DFT results

DFT (r2SCAN) gives P on Si's site near the interface of SiO2 on Si(001) (model 3) (0.3 angstroms inside the silicon from interface 1) (remark: one site in one model; one charge is only metastable; the same calculation in HSE06 missed its lab check) a (0/-1) charge transition level above the Si VBM of 0.97 eV.